Computed values

Formula & Case & Theory & Remark & Energy above bulk rutile (P42/mnm) plus free HCl and H2O at 0 K [meV per cation] \\
\hline
a free-standing (110) film of 4 cation layers cut from rutile (P42/mnm) TiO2 & 2×1 cell, with 1 × (O replaced by 2 Cl) on each face per 38 Å² cell & one-shot HSE06 on r²SCAN+rVV10 orbitals and geometries & not checked against measurements; these methods wrongly put other TiO2 phases below rutile & 73.1 \\